First-principles data

rev-vdW-DF2 predicts that the reaction MoCp2* + O* → Mo(cyclo[CCHCHCHCH])(Cp)* + OH* on Mo(111) (remark: this method missed its lab check) has an activation barrier from the separately adsorbed reactants of 1.11 eV. optB88-vdW//rev-vdW-DF2 predicts that the reaction Zn(C2H5)* + H* → Zn* + C2H6* on Ru(0001) (remark: the same calculation in rev-vdW-DF2 missed its lab check) has an activation barrier from the separately adsorbed reactants of 1.35 eV. rev-vdW-DF2 predicts that the reaction Ir(acac)3* + O* → Ir(CH3C(O)CC(CH3)O)(acac)2* + OH* on Ir(111) (acac: acetylacetonate) (remark: this method missed its lab check; the barrier may be far too high, as the path may not begin at the reactant's lowest pose) has an activation barrier from the separately adsorbed reactants of 1.43 eV. optB88-vdW//rev-vdW-DF2 predicts that the reaction Rh(EtCp)(cod)* + H* → Rh(cod)* + EtCpH* on Rh(211) (EtCpH: 1-ethylcyclopentadiene, cod: 1,5-cyclooctadiene) (remark: the same calculation in rev-vdW-DF2 missed its lab check; the barrier may be far too high, as the path may not begin at the reactant's lowest pose; only an estimate, as no saddle converged) has an activation barrier from the separately adsorbed reactants of 1.44 eV.